Computed values

DFT (LDA) run on Sn6MgCa [P4/mmm, no. 123] finished: DOS within ~0.4 eV of EF = 0.463 states/eV per atom
DFT-r2SCAN run on Bi3Y4La4Sb [I4mm, no. 107] finished: polycrystalline transverse sound velocity = 2.154 km s⁻¹, θD from elastic constants = 223.4 K
DFT-PBEsol run on NiRb2Cl5(100) slab [I4mm, no. 107], 17.6 Å film finished: E_surf = 0.1 J m-2
DFT-r2SCAN run on Hg6CdBeSe8 [P-42m, no. 111], neutral vacancy on the selenium sublattice (next to 1 Cd and 3 Hg), 32-atom cell finished: calculated largest spacing between adjacent energy levels near the Fermi level = 0.746 eV, calculated ε(lowest unoccupied) − ε(highest occupied) = 0.746 eV
DFT-HSE06 run on InCd2CuS4 [I-42m, no. 121] finished: mh* (harmonic average over directions) = 0.519 m₀
DFT-r2SCAN run on Bi2Ag3CuO6 [Pc, no. 7] finished: mean atomic volume = 15 Å³/atom
AM05 run on TiHf7C8 [P4/mmm, no. 123] finished: DOS within ~0.4 eV of EF = 0.150 states/eV per atom
HISS run on PdMoTa2 [P4/mmm, no. 123] finished: DOS within ~0.4 eV of EF = 0.616 states/eV per atom